Computed values

formula; space group; case; theory; theoretical energy band gap [eV]
Rb2PdSSe(100) surface; Cmc21, No. 36; d_slab = 3.7 Å; HISS; 1.8
Pt8CuAg3Ga4; Immm, No. 71; -; SG4; 0.0
ordered Na2Mg0.5Zn0.5Cl2Br2; Immm, No. 71; -; WC; 3.7
Cd2OTe(110) surface; I-42d, No. 122; d_slab = 8.2 Å; N12-SX; 1.4